When Zn substituting for Cd in stannite Cu2CdSiTe4 (space group I-42m) (1 in 4) is calculated with TPSSh, the theoretical maximum gap around the Fermi energy is 1.051 eV and the theoretical HOMO-LUMO energy gap ΔE$_{HL}$ is 1.051 eV.
We ran vdW-DF2 on a neutral Pt antisite on the Si site in Ti$_5$Pt$_5$Ge$_3$Si$_2$ (space group Imm2) (30-atom supercell) (remark: doubtful: the moment doesn't fit the electron count, so bands are partly filled on this k-mesh) and found that its theoretical maximum gap around the Fermi energy is 0.501 eV and its theoretical HOMO-LUMO energy gap ΔE$_{HL}$ is 0.000 eV.
When a Br atom occupying an O lattice site (next to 1 Ge and 2 Si) in ordered Ge$_{0.5}$Si$_{0.5}$O$_2$ (space group Cmmm) (site fraction 1/16) is calculated with DFT-HSE06 (remark: doubtful: a hybrid seldom loses a moment, so this one has probably kept a false state from its start), the theoretical maximum gap around the Fermi energy is 2.957 eV, the theoretical HOMO-LUMO energy gap ΔE$_{HL}$ is 0.000 eV, the total spin moment m$_s$ of the cell is 0.000 Bohr magnetons and the largest atomic spin magnetic moment is 0.000 Bohr magnetons.
When an As atom occupying a S lattice site (site 2 of 2) in SrCa$_5$S$_6$ (space group C2/m) (site fraction 1/24) is calculated with DD-r2SCANH (remark: doubtful), the theoretical maximum gap around the Fermi energy is 1.972 eV.
When an In atom occupying a Ge lattice site in KGeH$_3$ (space group P2$_1$/m) (site fraction 1/6) is calculated with HSE03 (remark: doubtful), the theoretical maximum gap around the Fermi energy is 1.179 eV.
When a Pb atom occupying a Ta lattice site in M-type GdTaO$_4$ (space group C2/c) (site fraction 1/4) is calculated with DFT-HSE06, the theoretical maximum gap around the Fermi energy is 3.357 eV, the total spin moment m$_s$ of the cell is 27 Bohr magnetons and the largest atomic spin magnetic moment is 6.847 Bohr magnetons.
When O substituting for N (site 2 of 8) in InAl3N4 (space group Pm) (1 in 16) is calculated with DFT-r2SCAN, the theoretical maximum gap around the Fermi energy is 1.516 eV and the theoretical HOMO-LUMO energy gap ΔE$_{HL}$ is 0.000 eV.
We ran B1WC on Pb substituting for Sb in SrCaSb (space group I4/mmm) (1 in 10) (remark: doubtful) and found that its theoretical maximum gap around the Fermi energy is 0.492 eV and its theoretical HOMO-LUMO energy gap ΔE$_{HL}$ is 0.492 eV.